Computed values

* Ni2MoO5 (I41/amd): r2SCAN+U volumetric mass density 4.78 g/cm^3, energy relative to competing phases 137 meV/atom
* BaTa3Zn5 (P6/mmm): r²SCAN volumetric mass density 8.85 g/cm^3, energy relative to competing phases 121 meV/atom, cohesion energy 3.75 eV/atom, Fermi-level density of states 0.66 per eV per atom